At the TASK on r2SCAN geometries level, ZnO (P63mc) with V on 2.78% of the Zn sites (1.2×10²¹ cm⁻³) (periodic array of neutral dopants, at the undoped r2SCAN lattice, no spin-orbit coupling) (remark: the same calculation in HSE06 missed its lab check) shows a calculated Δ(EC − EV) of the pristine host with the same density n of jellium-compensated electrons of -0.068 eV, a blue shift of the absorption edge of the undoped host at the same electron concentration in jellium of 1.225 eV, an optical effective mass m*_opt of the dopant-free host with as many extra electrons and a uniform neutralizing background of 0.458 mₑ and an unscreened plasma energy Ep of the undoped host with an equal conduction-electron density on a uniform positive background of 1.88 eV.
At the r2SCAN+rVV10 level, a top Sn atom (originally bonded to 5 O and 1 F) carrying 1 py (py = pyridine) on fluorinated (110)-oriented rutile SnO2 with a surface fluorine concentration of 9.3 atoms nm⁻² (1.29 nm^2 surface supercell) (remark: a state may be metastable; sensitive to the slab's thickness) shows a Bader net atomic charge (NAC) of Sn of 2.55 e, a Q_Bader(ligands, total) of 0.22 e, an outward shift of the Sn atom of 0.14 Å, a shortest bond length between the Sn atom and the surface of 2.01 Å and a no. of Sn-surface bonds left of 5.
At the hybrid DFT (HSE06) level, a complex of substitutional sulfur and substitutional gallium in diamond-cubic Ge (at the measured lattice, charge 0, spin 1/2, about C3v symmetry, nucleus: Ge with 4 Ge at 2.45 to 2.46 Å, 9.78 Å from the atom with the most spin, mean of 3 alike) (remark: the cell is far too small for this state; sensitive to the k-mesh; rough, as it's sensitive to the k-mesh; the isotropic part lacks core polarization) shows a smallest-magnitude principal value of the ⁷³Ge hyperfine tensor of -6.48 MHz, a ⁷³Ge principal hyperfine coupling constant of intermediate magnitude of -6.49 MHz and a ⁷³Ge A-tensor eigenvalue of largest magnitude of -6.78 MHz.
According to rev-vdW-DF2//r2SCAN+rVV10, the reaction H* + H* → H2(g) (recombinative desorption) at two neighbouring top atoms (Ga-H and Ga-H) on H-covered Al0.5Ga0.5N(0001) (H on three top atoms in four, 1.02 nm² cell) (remark: not checked against measurements; one random arrangement of the alloy) has a reaction energy to the separated products of 2.23 eV, an energy of reaction to the adsorbed products, without desorption of 1.95 eV and a desorption energy of the gas-phase product of 0.28 eV.
At the LAK on r2SCAN geometries level, an O atom (bonded to 3 Ga; 3.61 Å from the defect) at interstitial H (charge -1; as a hydroxyl; nearest metals Ga at 2.4 Å, Ga at 2.5 Å, Ga at 2.7 Å, Ga at 3.3 Å and Ga at 3.3 Å) in amorphous-phase Ga2O3 (remark: such values missed their lab check; a learned potential made the glass; metals trap two of the electrons; includes a lasting rearrangement of the glass) shows a ¹⁷O quadrupole coupling constant (C_Q) of 5.06 MHz.
At the r2SCAN molecular dynamics level, one impact of a neutral 35 eV Ar atom on GaN(0001) covered with ¾ Cl per top-layer Ga (normal incidence, impact parameters 1.42 Å to Cl (1.8 Å above the surface) and 0.16 Å to Ga (0.1 Å below), slab at 0 K, depth measured from the topmost host atom, positive inward) (remark: the total energy wasn't well conserved; one trajectory, not a mean) shows an instantaneous slab kinetic energy (t = 1 fs) of 0.00 eV, an instantaneous slab kinetic energy (t = 6 fs) of 0.00 eV, an instantaneous slab kinetic energy (t = 11 fs) of 0.01 eV, an instantaneous slab kinetic energy (t = 16.2 fs) of 0.20 eV, an instantaneous slab kinetic energy (t = 21.7 fs) of 2.07 eV and an instantaneous slab kinetic energy (t = 28 fs) of 6.69 eV.
According to RPBE on r2SCAN geometries, vacancy-mediated indium diffusion in ScAl [Pm-3m, No. 221] (replacing aluminum, with an aluminum-site vacancy as its partner) (remark: not checked against measurements) has a solute–vacancy binding energy (positive = attractive) of 0.04 eV.
At the PBEsol on rescaled r2SCAN geometries level, cleavage through a sheet of Mo on Ru sites in the (0001) plane of Ru [P63/mmc] (3.95 Mo per nm² or 1 per 4 primitive cells of the plane, neutral cell, cut between atomic planes 2.13 Å apart) (remark: the same calculation in r2SCAN missed its lab check) shows a change in relaxed work of separation per Mo atom (bulk-to-surface segregation energy, negative if embrittling) of 0.02 eV and a relative change in relaxed work of separation with respect to the pure crystal of 0.2 %.
According to hybrid DFT (HSE06), a ruthenium-for-titanium substitution in rhombohedral BaTiO3 has a shortest Ru–O separation, defect charge -2 of 2.11 Å and an off-center displacement of Ru (charge state -2) of 0.17 Å.
At the DFT (r2SCAN) level, migration of the complex of substitutional Ti and a vacancy on Ru sites along the Σ3 (111) symmetric tilt grain boundary about [1-10] in CsCl-structured RuAl (remark: not checked against measurements; the defect's lowest form includes an antisite, and might come apart; not relaxed in its magnetic state) shows a segregation energy relative to the same defect in bulk RuAl (negative = favourable) of -1.08 eV.
According to HISS, interstitial O in hexagonal La2O3 [P-3m1] (net spin 1 μB at charge -1 and 0 μB at charge -2) (remark: one charge is never the lowest (negative U); the carrier changes its orbital on the way; the host also self-traps holes; such barriers missed their lab check, and real ones can be far lower) has a non-radiative hole-capture barrier by Marcus theory, starting from charge state -2 of 0.11 eV.
According to hybrid DFT (HSE06), a complex of hydrogen at an interstitial site and an aluminum-for-hafnium substitution in HfO2 [Pca2_1, No. 29] (q = +1, S = 1/2, approximately C1 symmetry) (remark: a lower, rearranged state exists; the electron may be partly the host's own) has a total spin population on the Al atoms of 0.00 electrons, a total spin population on the H atoms of 0.00 electrons, a total spin population on the Hf atoms of -0.03 electrons and a total spin population on the O atoms of 1.03 electrons.
According to RPBE on r2SCAN geometries, Ag impurity in NiSi2 [Fm-3m, No. 225] (chemical potentials bounded by the elemental phases or spontaneous vacancy formation, competing compounds not considered) (remark: not checked against measurements) has an activation energy for interstitial diffusion at equilibrium under Ni-rich conditions, referenced to the most stable site of 4.77 eV and an activation energy for interstitial diffusion at equilibrium under Si-rich conditions, referenced to the most stable site of 4.30 eV.
At the HSE06 on r2SCAN geometries level, a Ga atom (bonded to 5 O; 3.00 Å from the defect) at an O vacancy with one H 2.6 Å away (charge -1; as H on metal; the missing O was bonded to 2 In and 1 Ga; the metals nearest to the vacant site are Ga at 1.6 Å, In at 1.9 Å, In at 2.0 Å, Ga at 3.6 Å and In at 3.7 Å) in amorphous indium gallium oxide with an atomic In:Ga ratio of 1:1 (remark: such values missed their lab check; a learned potential made the glass; metals trap two of the electrons, and in HSE06 such forms are almost never as stable as charge +1) shows a C_Q (e²qQ/h) of ⁷¹Ga of 10.9 MHz.
At the HSE06 on r2SCAN geometries level, an O atom (neighbours Zn at 1.97 Å (which has 5 O), Zn at 2.03 Å (4 O), Zn at 2.04 Å (4 O), Zn at 2.06 Å (4 O), Zn at 2.50 Å (5 O); 2.85 Å from the defect) at an O vacancy holding one H (charge -1; as H on metal; the missing O was bonded to 4 Zn; nearest metals Zn at 1.7 Å, Zn at 1.8 Å, Zn at 2.3 Å, Zn at 3.2 Å and Zn at 3.4 Å) in amorphous indium zinc oxide with an atomic In:Zn ratio of 1:2 (remark: such values missed their lab check; a learned potential made the glass; it may ionize in a larger cell; metals trap two of the electrons, and in HSE06 such forms are almost never as stable as charge +1; includes a lasting rearrangement of the glass) shows a ¹⁷O quadrupole coupling constant (C_Q) of -2.32 MHz and an electric field gradient asymmetry parameter of 0.26.
At the r2SCAN+rVV10 level, the band of the symmetric N-H stretch of weakly hydrogen-bonded NH2 bonded to Si (3 modes per cell) at the reacting site before the step N-H* + Ru(EtCp)(dmpd) → N-Ru(EtCp)* + Hdmpd (dmpd = 2,4-dimethylpentadienyl) on β-Si3N4(0001) functionalized with NH2 at 6.0/nm² and NH at 6.0/nm² (supercell cross-section 1.5 nm²) (remark: such values missed their lab check in r2SCAN+rVV10; rough for a hydrogen-bonded group) shows an anharmonic wavenumber ν̃_anh (Morse approximation) of 3339 cm⁻¹.